HSE06 gives a NaSrAs(110) slab [F-43m] (film 12.6 angstroms in thickness) a mean distance to the nearest neighbour of 3.060 Å, a distance between the film's outermost nuclei of 10.12 Å and a shortest distance between two atoms of 3.033 Å.
r2SCAN gives an Ag4SnSe5(001) slab [I4/m] (film 8.2 angstroms in thickness) a mean distance to the nearest neighbour of 2.659 Å, a distance between the film's outermost nuclei of 5.575 Å and a shortest distance between two atoms of 2.635 Å.